The (211) face of Co-Ni-Ga compound CoNi2Ga7 in I4/mmm (spin-unpolarized) was studied in r2SCAN meta-GGA, where its specific surface energy equals 1.21 J/m^2.

LaSiP3 in Pna21 was studied in r2SCAN meta-GGA, where its heat of formation equals -0.87 eV/atom.

copper gallium aluminum sulfide (Cu2GaAlS4) in I-4 was studied in r2SCAN meta-GGA, where its B0 equals 87 GPa.

Within Boltzmann equation in r²SCAN+rVV10, with Se's mass set to 31, CdIn4P4Se in R3m (temperature: 300, mass of: Se, mass: 31.0) is found to have an off-diagonal share of the phonon thermal conductivity at room temperature from r2SCAN Boltzmann transport with one atomic species assigned a different mass of 0.44 %, a Γ_4ph/Γ_total of heat-carrying phonons at room temperature (r2SCAN, BTE, mass of one element changed) of 26.9 %, a phonon MFP at 50% κL accumulation at room temperature from the r2SCAN BTE with the atomic mass of one element modified of 155.6 nm, a r2SCAN phonon thermal conductivity in the a direction at room temperature from Boltzmann transport theory with one element's mass artificially altered of 19.79 W/mK, a b-axis lattice thermal conductivity at room temperature (BTE, r2SCAN) with the atomic mass of one element changed of 19.79 W/mK and a κph ∥ c (300 K, phonon BTE, DFT-r2SCAN, modified mass for one element) of 12.53 W/mK.

RbLi2I3 in Imm2 was studied in DD-r²SCANH with spin-orbit coupling, where its DD-r²SCANH Eg(min. direct) − Eg(fundamental) equals 0.00 eV.

Within r²SCAN+rVV10, TiNI in P4/nmm is found to have a heat of formation of -1.34 eV/atom.

TeSe2 in C2 was studied in r2SCAN meta-GGA, where its D_calc equals 5.10 g cm⁻³, its energy relative to competing phases equals -3 meV atom⁻¹ and its E_coh per atom equals 2.45 eV/atom.

Within r2SCAN meta-GGA, neodymium zinc silicide (NdZn2Si2) in I4/mmm (remark: 4f levels left out) is found to have a theoretical bandgap energy of 0.00 eV.

magnesium niobium selenide (MgNb4Se8) in F-43m (temperature: 600, bands: hse06, carriers: holes, doping: 19) was studied in strained cells' stresses (r²SCAN), where its P-wave modulus M as provided to AMSET equals 116 GPa.

AgGaTeS in Pna21 (temperature: 900, bands: hse06, carriers: electrons, doping: 19) was studied in phonons at Γ and the response to a field (r²SCAN), where its static permittivity entered in the AMSET transport calculation equals 10.7 and its effective energy of the polar optical phonons equals 29 meV.

Within r²SCAN+rVV10, HgCdAsBr in P2/m is found to have a heat of formation of -0.42 eV/atom.

Within r²SCAN+U, the (11-20) surface of La7Mo7O30 in R-3 is found to have an IP of 5.10 eV.

Within HSE06 hybrid DFT, thorium titanium oxide (ThTi3O8) in P2/c is found to have a theoretical smallest direct gap of 4.49 eV, a theoretical electronic band gap Eg with SOC included of 4.40 eV, a D_calc of 6.13 g cm⁻³ and an energy relative to competing phases of 35 meV atom⁻¹.

potassium molybdenum oxide (KMoO3) in Pm-3m was studied in r²SCAN+rVV10, where its plasma frequency for light polarized along a equals 5.14 eV, its plasma energy along the b direction equals 5.14 eV, its plasma energy along the c direction equals 5.14 eV and its largest principal plasma frequency equals 5.14 eV.

AgZn2InS4 in I-4 (carriers: holes) was studied in HSE06 hybrid DFT, where its smallest principal hole effective mass (HSE06) equals 0.83 m_0, its largest eigenvalue of the HSE06 hole effective mass tensor equals 0.98 m_0, its HSE06 density-of-states hole mass mdh equals 1.74 m_0, its assured hole density-of-states effective mass (HSE06) equals 1.74 m_0, its p-type Fermi surface complexity factor calculated with the HSE06 hybrid functional equals 2.8 and its assured Nv*K* for holes (HSE06) equals 2.8.

Within r2SCAN meta-GGA, CuAu-ordered copper gallium sulfide in P-4m2 is found to have a D_calc of 4.42 g cm⁻³, an energy relative to competing phases of 10 meV atom⁻¹ and an E_coh per atom of 3.86 eV/atom. In the lab, CuGaS2 (gallite, I-42d) shows a density of 4.35 g/cm³ (calculated from X-ray cell).